Computed values

Within r²SCAN+rVV10, averaged at 300 K, Be3Ga7AlI16 in P1 is found to have an average hole effective mass of 1.60 m₀.

F/Si(111) at +2% strain was studied in HSE06, where its ionization potential equals 6.93 eV and its vacuum level relative to the conduction band minimum equals 5.94 eV.

MgPt₂Au in #10 was studied in r2SCAN, where its crystal density equals 15.94 g cm⁻³, its formation energy ΔEcp relative to the most competing phases equals 81 meV per atom, its energy of cohesion equals 4.60 eV/atom and its DOS(EF) equals 0.37 per eV per atom.

Within HSE06, RaSrSbH in P4/nmm is found to have a computed E_gap of 1.20 eV.

Within PBE, PtGe₂ in #58 is found to have a crystal density of 10.33 g cm⁻³, a formation energy ΔEcp relative to the most competing phases of 4 meV per atom, an energy of cohesion of 4.67 eV/atom and a DOS(EF) of 0.36 per eV per atom.

YIr₃B₂ in #191 was studied in r²SCAN+rVV10, where its crystal density equals 14.33 g cm⁻³, its formation energy ΔEcp relative to the most competing phases equals -42 meV per atom, its energy of cohesion equals 7.37 eV/atom and its DOS(EF) equals 0.28 per eV per atom.

Within r2SCAN, CaCo₂Al₃Si₄ in #164 is found to have a cell volume per atom of 16.5 Å3/atom.

RbTl(BF4)2 in R-3m was studied in r2SCAN, where its magnetic moment per atom equals 0.00 μB/atom.